DFT results

HSE predicts that orthorhombic SnAu3Cu2 (Cmmm, no. 65) has a DOS within ~0.2 eV of EF of 0.252 states/eV per atom, a Hill shear modulus of 18.10 GPa, a Hill-averaged Young's modulus of 51.64 GPa, a Poisson's ratio (Voigt–Reuss–Hill average) of 0.427, a longitudinal sound speed in the polycrystalline material of 3.196 km/s and a transverse sound velocity vt of the polycrystalline aggregate of 1.141 km/s.
MEAM (force field) gives orthorhombic NiFe2 (Immm, no. 71) (ε_biax = +2% in the (010) plane, all other strains zero) (remark: doubtful: it relaxed to a cell whose proportions differ from the given one's by over 8%) a strain energy per atom of 10.29 meV per atom and an average of the two in-plane principal stresses (tension taken as positive) of 6.693 GPa.
M06-SX gives tetragonal Pd3ScCd2 (P4/mmm, no. 123) a DOS within ~0.2 eV of EF of 0.252 states/eV per atom.
GGA-PBEsol gives tetragonal GaRh2YSi (P4/nmm, no. 129) a bulk modulus B0 of 158 GPa.
r²SCAN gives tetragonal Pd6YSb (P4/mmm, no. 123) ([001] axis strained uniaxially by +2.4%) a DOS within ~0.2 eV of EF of 0.424 states/eV per atom, a strain energy per atom of 3.594 meV per atom and a stress along the uniaxial loading direction (positive for tension) of 2.863 GPa.
GGA-PBEsol predicts that BeHg4Se5 (I-4) (+0.8% biaxial strain in the (100) plane) has a strain energy per atom of 0.564 meV per atom and an average of the two in-plane principal stresses (tension taken as positive) of 0.462 GPa.
HSE gives rhombohedral Fe2AsI (R3m, no. 160) (P = 6 GPa) (remark: doubtful) a largest local spin magnetic moment μ_spin of 3.128 Bohr magnetons.
GGA-PBEsol predicts that NiCo2HfO6 (R3) (remark: doubtful) has a net magnetization of 0.20 μB/atom.
GGA-PBEsol gives monoclinic Pb7S5Se2 (C2/m, no. 12) (biaxial ε∥ = +3%, (001) plane) a strain energy per atom of 13.43 meV per atom and an average of the two in-plane principal stresses (tension taken as positive) of 2.624 GPa.
AM05 predicts that orthorhombic VSTe (I212121, no. 24) (keeping the SnSTe lattice) has a net magnetization of 0.33 μB/atom.
GW (G0W0 from r2SCAN) gives monoclinic Nb3TaGa4O16 (C2, no. 5) ([001] axis strained uniaxially by -2.4%) a calculated smallest valence-to-conduction band gap at the same k-point of 5.006 eV.
r2SCAN+D3(BJ) gives orthorhombic ReVNb2S8 (Imm2, no. 44) a formation energy per atom of -1.10 eV atom⁻¹.
r2SCAN+rVV10 predicts that hexagonal NiRuCo4 (P-6m2, no. 187) has a DOS within ~0.2 eV of EF of 0.786 states/eV per atom, a spin polarisation near the Fermi level of -40.27 % and a largest local spin magnetic moment μ_spin of 1.895 Bohr magnetons.
PET-OMat-S (machine-learned potential) gives tetragonal InCs2Br5 (P4/mmm, no. 123) (remark: without LO-TO splitting) a highest optical phonon frequency at Γ of 182 cm⁻¹.
GGA-PBEsol gives cubic VTlBr6 (F-43m, no. 216) (remark: without LO-TO splitting) a highest optical phonon frequency at Γ of 219 cm⁻¹.
PBEsol+DMFT gives karrooite (Ti2MgO5) (biaxial ε∥ = +0.8%, (010) plane) a largest long-lived d-shell local moment in the paramagnetic state of 0.028 Bohr magnetons and a highest instantaneous on-site magnetic moment of the d electrons of 1.164 Bohr magnetons.
r2SCAN+D3(BJ) predicts that rhombohedral CO14 (R-3m, no. 166) has a photon energy at which the absorption coefficient reaches 10 μm⁻¹ of 4.653 eV, a reflectance R at λ = 589 nm of 7.090 %, a refractive index at 589 nm of 1.726, a k at 589 nm of 0.000, a refractive index at 193 nm of 1.454 and a k at 193 nm of 0.358.
r²SCAN predicts that orthorhombic GaZn2AgO4 (Ama2, no. 40) (remark: doubtful: the gap is so narrow that the bands may be inverted) has a direction-averaged hole mass mh (harmonic mean) of 0.516 m_0.
GAM gives orthorhombic NiPtZr2 (Amm2, no. 38) (remark: doubtful: it relaxed to a cell whose proportions differ from the given one's by over 8%) a formation energy per atom of -0.49 eV atom⁻¹.
r²SCAN gives rhombohedral CuSrF6 (R-3m, no. 166) a net magnetization of 0.12 μB/atom.
HISS gives cubic SnCoMnTi (F-43m, no. 216) a Poisson's ratio (Voigt–Reuss–Hill average) of 0.218, a longitudinal sound speed in the polycrystalline material of 6.814 km/s, a transverse sound velocity vt of the polycrystalline aggregate of 4.090 km/s and a Debye temperature ΘD from the average sound velocity of 568.0 K.
GGA-PBEsol predicts that monoclinic K2RbAgCl4 (P2/m, no. 10) (remark: without LO-TO splitting) has a highest optical phonon frequency at Γ of 212 cm⁻¹.
rVV10 gives trigonal Al4Ga4Se7S (P3m1, no. 156) a lowest optical-branch frequency at the BZ center (negative for an imaginary mode) of 13.17 cm⁻¹.
r²SCAN predicts that tetragonal Li2RbTlTe2 (P4mm, no. 99) (remark: doubtful) has a direction-averaged hole mass mh (harmonic mean) of 0.513 m_0.